With PET-OMAD-S (machine-learned potential), we obtain for In3Ga5P8 [R3m] an average lattice thermal conductivity at 300 K of 28.46 W m-1 K-1, a κ_lat ⊥ c at 300 K of 32.94 W m-1 K-1, a c-axis κ_lat at 300 K of 19.49 W m-1 K-1 and a mean κ_lat of the monoisotopic crystal at T = 300 K of 29.36 W m-1 K-1.
With hybrid DFT (HSE06), we obtain for RuNiZnCa2 [Cm] an atomic volume of 20.5 Å³ per atom.
Calculations on SnMgSSe [C2/m] with GAM yield an atomic volume of 24.9 Å³ per atom.
Calculations on NbAlO4 [I41md] with DFT (PBEsol) (remark: without LO-TO splitting) yield a highest optical phonon frequency at Γ of 847 cm-1.
Calculations on SnSrO3 [Cmcm] (-1.6% uniaxial strain along [100]) with DFT (PBEsol) yield a total energy per atom referenced to zero strain of 3.145 meV/atom and a uniaxial stress (tension positive) of -4.822 GPa.
With HISS, we obtain for Mn7Pd [Fm-3m] (-2% biaxial strain in the (001) plane) a density of states within about 0.2 eV of the Fermi energy of 0.390 states/eV per atom, a near-EF spin polarization of -13.88 % and a maximum local spin moment of 3.772 μ_B.
With rVV10, we obtain for MoTiTe4 [Pmmn] (remark: without LO-TO splitting) a highest optical phonon frequency at Γ of 261 cm-1.
With DFT (r2SCAN), we obtain for SnCaO3 [Imma] an energy difference ΔE with respect to the R-3 phase of 15.52 meV/atom.
Calculations on Ni2Se [Cmcm] with hybrid DFT (HSE06) yield a density of states within about 0.2 eV of the Fermi energy of 0.523 states/eV per atom.
Calculations on GaAlIr4Zr2Y2 [C222] with HISS yield an atomic volume of 19.6 Å³ per atom.
Calculations on monoclinic Cu2SiS3 (+3.6% shear strain between [010] and [100]) with DFT (PBEsol) yield a total energy per atom referenced to zero strain of 2.941 meV/atom and a τ_shear of 1.532 GPa.
Calculations on inverse spinel Fe3O4 (+3% uniaxial strain along [001], other dimensions held) with DFT (PBEsol) yield a total magnetic moment per atom of 0.86 μB per atom. As measured, unstrained Fe3O4 (inverse spinel, Fd-3m) has a saturation moment per atom of 0.586 μB (low temperature).
Calculations on AlGa4ScSb6 [P3m1] with DFT (PBEsol) yield a hole eff. mass (directional harmonic avg.) of 0.143 mₑ.
With MS-B86bl, we obtain for NiAlP [P63/mmc] an atomic volume of 13.6 Å³ per atom.
With DFT (r2SCAN), we obtain for CuCa3Sr [Pm-3m] (on the lattice of SrCa3Pt) a Drude ħω_p (rms average over x, y and z) of 3.246 eV and a product of resistivity and electron mean free path, averaged over directions of 20.83 10⁻¹⁶ Ω m².
Calculations on SbLaO3 [R3m] with DFT (PBEsol) yield a formation energy from the elements of -2.37 eV per atom.